Simulation summary

PET-OMAD-S (machine-learned potential) run on MgCd4S5 (I-4m2) (remark: without LO-TO splitting) finished: highest phonon wavenumber at q = 0 (without LO–TO splitting) = 358 cm⁻¹